compound & system & functional & remark & energy of the segregated solute minus that of the solute on a substitutional site in bulk Cu [eV] \\
\hline
Mg at the Σ5 (310)[001] symmetric tilt grain boundary in fcc Cu & substituting for Cu 2.1 Å from the boundary plane, one solute atom per 0.81 nm² & r²SCAN & this method missed its lab check & -0.16 \\